Simulation summary

DFT-PBEsol gives MnNaO6Si2 pyroxene a largest spin moment on one atom of 3.317 μB.